Simulation summary

Within HSE06 hybrid DFT, C at the Si site near the interface of nitrided SiO₂ over 4H-SiC(112̄0) (0.9 Å into the 4H-SiC from interface 1, at a site bonded to 1 C + 2 N + 1 O) (remark: one site in one model; this method missed its lab check) is found to have a transition level above valence band of 4H-SiC (+1/0) of 0.01 eV, a transition level below conduction band of 4H-SiC (+1/0) of 3.12 eV, a transition level above valence band of amorphous SiO2 (+1/0) of 2.55 eV and a transition level below conduction band of amorphous SiO2 (+1/0) of 4.92 eV.